crystal, system, theory, distance from Ge to C (the 3 nearest C) [Å], stretching force constant between Ge and C (the 3 nearest C) [eV/Å²], distance from Ge to C (the 4th nearest C) [Å], stretching force constant between Ge and C (the 4th nearest C) [eV/Å²]
4H-SiC, "substitutional Ge on the Si site (Ge(Si)), 4H polytype, Si(h) site, q = 0", hybrid DFT (HSE06), 1.95, 11.4, 1.96, 10.7